DFT results

* gas-phase protolysis Pt(MeCp)(CH3)3 + N2H4 → Pt(NH2NH)(CH3)3 + MeCpH, MeCpH: 1-methylcyclopentadiene: ωB97X-D3(BJ) Pt-N distance (new bond, first product) 2.06 Å, Mayer bond order (MBO) of the newly formed Pt–N bond in the first product 0.97, Hirshfeld charge q(Pt) in the first product 0.51 e, newly formed H–C bond distance in product 2 1.11 Å, Mayer bond index for the H-C bond formed in the second product 0.92